Computed values

| Crystal | Symmetry | System | Functional | Mean separation of the defect's phosphorus atom from 3 neighbouring carbon atoms [Å] |
|---|---|---|---|---|
| 4H-SiC | P63mc | Cl on C's site next to P on Si's site, 4H polytype, charge 0, Cs symmetry | RPBE at r2SCAN's lattice | 1.812 |